First-principles data

At the r2SCAN with spin-orbit coupling level, Hg2CdZnS4 in I-42m, tetragonal shows a Rashba contribution to the spin texture at the conduction band edge (r2SCAN) of 0.00 %, a single-axis share of the spin texture at the conduction band minimum in r²SCAN of 50 %, an overall single-axis fraction of the CBM spin texture (r2SCAN) of 50 % and a valley splitting energy at the top of the valence band with the r2SCAN meta-GGA of 0.000 meV.
According to r2SCAN with spin-orbit coupling, Tl3HgBr5 in I4/mcm, tetragonal has a Rashba contribution to the spin texture at the conduction band edge (r2SCAN) of 0.00 % and a valley splitting energy at the top of the valence band with the r2SCAN meta-GGA of 0.000 meV.